Crystal & Case & Method & Remark & Impurity segregation energy at the most favourable site with respect to a substitutional lattice site in bulk WSi$_{2}$ (negative = exothermic) [eV] \\
\hline
S on the W site at the (103)[010] symmetric tilt grain boundary in C11b WSi$_{2}$ & one solute atom per 1.00 nm² & DFT-PBEsol & not checked against measurements & -1.22 \\